First-principles data

crystal & space group & system & method & remark & E$_{vac}$ − E$_{VBM}$ [eV] & measured \\
\hline
CdHg$_2$SeTe$_2$ & Cmc2$_1$ & (010)-oriented surface, 7.8-Å-thick slab & HSE12s & - & 5.65 & - \\
In2Al3P5 & C2 & (100) surface, 17.8 Å film & HSEsol & - & 5.15 & - \\
BeZnS2 & Pna21 & (100) surface, 15.5 Å film & HISS & - & 7.26 & - \\
GaInAs$_2$ & Pmc2$_1$ & (110)-oriented surface, 7.2-Å-thick slab & sX-LDA & - & 5.46 & - \\
InAl$_3$PAs$_3$ & P3m1 & (11$\bar{2}$0)-oriented surface, 6.1-Å-thick slab & r2SCAN+D3(BJ) & - & 5.66 & - \\
MgAuP & P3m1 & (11$\bar{2}$0)-oriented surface, 4.1-Å-thick slab & hybrid DFT (HSE06) & doubtful: this k-mesh is coarse for a metal & 5.50 & - \\
RbO3 & P21/c & (001) surface, 11.2 Å film & DFT (PBEsol) & - & 4.05 & - \\
CuGaTe2 & - & (110) film, about 8 Å thick & SCAN & - & 4.85 & - \\
Al$_2$AsBi & I$\bar{4}$2d & (110)-oriented surface, 6.4-Å-thick slab & hybrid DFT (HSE06) & - & 5.09 & - \\
InSb3Se6 & P21/m & (010) surface, 8.2 Å film & DFT (r2SCAN) & - & 5.30 & - \\
CaS$_2$O$_6$ & - & 2D form & DFT (r2SCAN) & - & 8.55 & - \\
MgY$_2$F$_8$ & C2/m & (001)-oriented surface, 12.9-Å-thick slab & HISS & - & 10.34 & - \\
Cd$_4$S$_3$Te & Cm & (010)-oriented surface, 6.4-Å-thick slab & hybrid DFT (HSE06) & - & 6.34 & - \\
TiVO$_4$ & C2/m & (001)-oriented surface, 18.5-Å-thick slab & DFT (r2SCAN) & - & 6.09 & - \\
HgZn$_4$S$_2$Te$_3$ & Cm & (010)-oriented surface, 4.1-Å-thick slab & hybrid DFT (HSE06) & - & 6.14 & - \\
RbBeF$_3$ & P2$_1$2$_1$2$_1$ & (001)-oriented surface, 18.8-Å-thick slab & DFT (PBEsol) & - & 7.36 & - \\
Cd$_2$HgS$_2$Se & Imm2 & (010)-oriented surface, 8.4-Å-thick slab & rev-vdW-DF2 & - & 5.68 & - \\
Mg$_2$SnSiAs$_4$ & I$\bar{4}$ & (100)-oriented surface, 15.0-Å-thick slab & DFT (r2SCAN) & - & 4.98 & - \\
CdO (cadmium oxide) & Pm$\bar{3}$n & (111)-oriented surface, 7.2-Å-thick slab & DFT-LDA & - & 6.16 & - \\
Li$_5$CuO$_4$ & C2/m & (100)-oriented surface, 6.7-Å-thick slab & hybrid DFT (HSE06) & - & 6.54 & - \\
SrSn$_2$Te$_3$ & C2/m & (010)-oriented surface, 20.5-Å-thick slab & DFT (r2SCAN) & - & 5.04 & - \\
Mg$_2$SiO$_4$ (magnesium orthosilicate) & Fddd & (001)-oriented surface, 13.5-Å-thick slab & DFT-LDA & - & 7.13 & - \\
CsO$_4$Br & I4$_1$/amd & (001)-oriented surface, 7.4-Å-thick slab & BLYP & - & 7.10 & - \\
VMoNbS$_6$ & - & neutral vacant S site (Va$_{S}$) (next to 1 Mo and 2 Nb) in a sheet, supercell size: 27 atoms & hybrid DFT (HSE06) & doubtful & 6.25 & - \\
PbS & P63/mmc & (11-20) surface, 12.2 Å film & DFT (PBEsol) & - & 4.34 & PbS (Fm-3m): ionisation energy 5 eV (photoemission threshold) \\
H$_2$P$_2$ZrO$_6$ & P$\bar{3}$ & 2D form, 2 monolayers & HISS & - & 8.57 & - \\
ScBiO$_3$ & P2$_1$/c & (001)-oriented surface, 11.3-Å-thick slab & DFT (PBEsol) & - & 5.48 & - \\
YTlSeTe & P$\bar{6}$m2 & (11$\bar{2}$0)-oriented surface, 8.4-Å-thick slab & DFT (r2SCAN) & - & 4.83 & - \\
NaMg$_2$InSe$_4$ & I$\bar{4}$2m & (100)-oriented surface, 15.6-Å-thick slab & PBEsol+D3 & - & 5.30 & - \\
WMo$_4$Se$_{10}$ & Cm & 2D form, 2 monolayers & r2SCAN+D3(BJ) & doubtful & 5.30 & - \\
MgCd$_4$O$_5$ & - & film with its surfaces parallel to the (001) planes, thickness ≈ 9 Å, Zn substituted for the outermost Cd & hybrid DFT (HSE06) & - & 6.43 & - \\
Ca2GeS4 & Fddd & (001) surface, 7.5 Å film & DFT (r2SCAN) & - & 6.50 & - \\